SrCaAg2Cl6 [R3, No. 146] by r²SCAN+rVV10 shifted to the HSE06 gap → absorption threshold for vertical transitions at α = 1 μm⁻¹ 5.24 eV, theoretical absorption onset energy minus bandgap 1.17 eV, absorption threshold for vertical transitions at α = 10 μm⁻¹ 5.75 eV, linear absorption coefficient (direct transitions, 589 nm) 0.00 per μm, maximum theoretical PV efficiency for a 0.5-micrometer-thick absorber (direct absorption only) 0.0 %
TlSmGeS4 [P21/m, No. 11] by r²SCAN+rVV10 shifted to the HSE06 gap (remark: 4f levels left out) → absorption threshold for vertical transitions at α = 1 μm⁻¹ 3.34 eV, theoretical absorption onset energy minus bandgap 0.48 eV, absorption threshold for vertical transitions at α = 10 μm⁻¹ 3.93 eV, linear absorption coefficient (direct transitions, 589 nm) 0.00 per μm, maximum theoretical PV efficiency for a 0.5-micrometer-thick absorber (direct absorption only) 2.5 %
Rb2GeS3 [C2/m, No. 12] by r²SCAN+rVV10 shifted to the HSE06 gap → absorption threshold for vertical transitions at α = 1 μm⁻¹ 3.78 eV, theoretical absorption onset energy minus bandgap 0.39 eV, absorption threshold for vertical transitions at α = 10 μm⁻¹ 4.38 eV, linear absorption coefficient (direct transitions, 589 nm) 0.00 per μm, maximum theoretical PV efficiency for a 0.5-micrometer-thick absorber (direct absorption only) 0.4 %
AcInO3 [Pnma] by r²SCAN shifted to the HSE06 gap → absorption threshold for vertical transitions at α = 1 μm⁻¹ 4.34 eV, theoretical absorption onset energy minus bandgap 0.43 eV, absorption threshold for vertical transitions at α = 10 μm⁻¹ 4.92 eV, linear absorption coefficient (direct transitions, 589 nm) 0.00 per μm, maximum theoretical PV efficiency for a 0.5-micrometer-thick absorber (direct absorption only) 0.0 %
Ni(NO3)2 [Pmn21] by r²SCAN+U shifted to the HSE06 gap → absorption threshold for vertical transitions at α = 1 μm⁻¹ 4.71 eV, theoretical absorption onset energy minus bandgap 0.08 eV, absorption threshold for vertical transitions at α = 10 μm⁻¹ 5.50 eV, linear absorption coefficient (direct transitions, 589 nm) 0.00 per μm, maximum theoretical PV efficiency for a 0.5-micrometer-thick absorber (direct absorption only) 0.0 %
YSc2IO8 [Cmmm, No. 65] by r²SCAN shifted to the HSE06 gap → absorption threshold for vertical transitions at α = 1 μm⁻¹ 3.77 eV, theoretical absorption onset energy minus bandgap 0.48 eV, absorption threshold for vertical transitions at α = 10 μm⁻¹ 4.97 eV, linear absorption coefficient (direct transitions, 589 nm) 0.00 per μm, maximum theoretical PV efficiency for a 0.5-micrometer-thick absorber (direct absorption only) 0.7 %
GeSeBr2 [Pnna, No. 52] by r²SCAN+rVV10 shifted to the HSE06 gap → absorption threshold for vertical transitions at α = 1 μm⁻¹ 3.22 eV, theoretical absorption onset energy minus bandgap 0.24 eV, absorption threshold for vertical transitions at α = 10 μm⁻¹ 3.52 eV, linear absorption coefficient (direct transitions, 589 nm) 0.00 per μm, maximum theoretical PV efficiency for a 0.5-micrometer-thick absorber (direct absorption only) 2.5 %
CsRb2CeF6 [P21/c, No. 14] by r²SCAN+U shifted to the HSE06 gap → absorption threshold for vertical transitions at α = 1 μm⁻¹ 5.34 eV, theoretical absorption onset energy minus bandgap 1.76 eV, absorption threshold for vertical transitions at α = 10 μm⁻¹ 9.19 eV, linear absorption coefficient (direct transitions, 589 nm) 0.00 per μm, maximum theoretical PV efficiency for a 0.5-micrometer-thick absorber (direct absorption only) 0.0 %
Na2Ni(SeO4)2·2H2O [P-1] by r²SCAN+U shifted to the HSE06 gap → absorption threshold for vertical transitions at α = 1 μm⁻¹ 5.74 eV, theoretical absorption onset energy minus bandgap 0.42 eV, absorption threshold for vertical transitions at α = 10 μm⁻¹ 6.32 eV, linear absorption coefficient (direct transitions, 589 nm) 0.00 per μm, maximum theoretical PV efficiency for a 0.5-micrometer-thick absorber (direct absorption only) 0.0 %
gibbsite (Al(OH)3) by r²SCAN+rVV10 shifted to the HSE06 gap → absorption threshold for vertical transitions at α = 1 μm⁻¹ 7.33 eV, theoretical absorption onset energy minus bandgap 0.13 eV, absorption threshold for vertical transitions at α = 10 μm⁻¹ 8.08 eV, linear absorption coefficient (direct transitions, 589 nm) 0.00 per μm, maximum theoretical PV efficiency for a 0.5-micrometer-thick absorber (direct absorption only) 0.0 %
BiMoO4F [P21/c, No. 14] by r²SCAN shifted to the HSE06 gap + spin-orbit coupling → absorption threshold for vertical transitions at α = 1 μm⁻¹ 3.99 eV, theoretical absorption onset energy minus bandgap 0.13 eV, absorption threshold for vertical transitions at α = 10 μm⁻¹ 4.07 eV, linear absorption coefficient (direct transitions, 589 nm) 0.00 per μm, maximum theoretical PV efficiency for a 0.5-micrometer-thick absorber (direct absorption only) 0.0 %
C9H6O2 [P-1] by r²SCAN+rVV10 shifted to the HSE06 gap → absorption threshold for vertical transitions at α = 1 μm⁻¹ 3.64 eV, theoretical absorption onset energy minus bandgap 0.06 eV, absorption threshold for vertical transitions at α = 10 μm⁻¹ 3.81 eV, linear absorption coefficient (direct transitions, 589 nm) 0.00 per μm, maximum theoretical PV efficiency for a 0.5-micrometer-thick absorber (direct absorption only) 0.7 %